| crystal | symmetry | system | method | remark | result |
|---|---|---|---|---|---|
| gaseous Ga(allyl)Me2 | - | name: (allyl)dimethylgallium | ωB97X-D3(BJ) | - | shortest Ga-C distance (center to ligand) 1.968 Å; longest Ga-C distance (center to ligand) 3.084 Å; C-Ga-C angle 123 degrees; smallest C-Ga-allyl angle 109 degrees; largest C-Ga-allyl angle 115 degrees |
| gaseous AsBr2⁻ | - | singlet, anion of: arsenic dibromide | B2GP-PLYP-D3(BJ)//ωB97X-D3(BJ) | a ground state's spin is unsure | electronic energy of the triplet relative to the singlet 0.01 eV |
| MoOI3/Mo(110) | - | - | r²SCAN+rVV10//rev-vdW-DF2 | the same calculation in rev-vdW-DF2 missed its lab check on binding energies; some starts fell apart, so it may be short-lived | harmonic free energy of adsorption at 10 Pa (200 °C) -5.97 eV; harmonic free energy of adsorption at 10 Pa (300 °C) -5.66 eV; harmonic free energy of adsorption at 10 Pa (400 °C) -5.35 eV |
| decomposition of surface-bound NH2N to surface-bound NH2 and nitrogen adatom on Ir(111) | - | - | r²SCAN+rVV10//rev-vdW-DF2 | not checked against measurements | reaction energy (each species adsorbed separately) -1.24 eV |
| an isolated pair of neutral Al and Pt atoms | - | lowest electronic state found, spin-unrestricted | scalar-relativistic CCSD(T) | unlike r2SCAN's | net number of unpaired spins (1 Å apart) 1 |
| zinc-blende cadmium sulphide | F-43m | Mo incorporated on the Cd sublattice (Mo_{Cd}) | r²SCAN with HSE06 band edges | less sure for a partly filled d or f shell | transition level above valence band (+2/+1) 1.45 eV; transition level below conduction band (+2/+1) 0.66 eV |
| InGaZnO4 (amorphous, low density, 4.75 g/cm³) | - | Zn atom (bonded to 4 O at 1.92 to 2.00 Å), sample 4, generated by quenching, no defect introduced | r²SCAN | such values missed their lab check; a learned potential made the glass | quadrupole coupling C_Q of ⁶⁷Zn -18.5 MHz; field-gradient asymmetry η 0.85 |
| w-CuBr with a 180° domain wall on (31-40) | - | IDB* inversion domain boundary, kinks every 3½ unit cells, wall step by motion of these kinks | HSE06 on r²SCAN+rVV10 geometries | not checked against measurements; small changes of the gap are unreliable | theoretical band gap (of a single domain, on the supercell's k-mesh) 2.19 eV; theoretical band gap (with the walls, on the supercell's k-mesh) 1.90 eV; valence band edge relative to a single domain's 0.02 eV; conduction band edge relative to a single domain's -0.28 eV |
| CdI2-type palladium ditelluride | - | - | PBEsol + Boltzmann transport with electron-phonon scattering | the same calculation in r2SCAN missed its lab check; without dispersion, so weakly bound layers or chains may lie too far apart | phonon-limited resistivity at 295 K (along a) 16.3 μΩ cm; phonon-limited resistivity at 295 K (along c) 19.7 μΩ cm; phonon-limited resistivity at 295 K (from the conductivity's mean over directions) 17.3 μΩ cm; electron mean free path at 295 K, as ρλ over the phonon-limited resistivity 7.33 nm |
| scission of CH3CHO* into CH3CO* and H* on the (011) face of IrSi terminated by Si (axes b < a < c) | - | - | rev-vdW-DF2 | - | C-H distance in the transition state (breaking bond) 1.65 Å; magnitude of the transition state's imaginary frequency (rigid slab) 566 cm-1; net Bader charge on the adsorbate in the transition state -0.74 e; zero-point correction to the forward barrier -0.14 eV |
| gas-phase reaction Al(iPr-amd)(C2H5)2 → Al(iPr-amd)(C2H5) + C2H5 | - | iPr-amd: N,N'-diisopropylacetamidinate | RPBE//PBE0-D3(BJ) | not checked against measurements | reaction enthalpy at 298 K 274.8 kJ/mol |
| aqueous half-reaction [RuO2(H2O)4]²⁺ + 2 e⁻ ⇌ [Ru(OH)4(H2O)2] | - | - | r²SCAN-D4/SMD//B3LYP-D4 with 12 explicit outer waters | the method's mean absolute error on like measurements is 0.30 V | standard reduction potential vs SHE 1.10 V |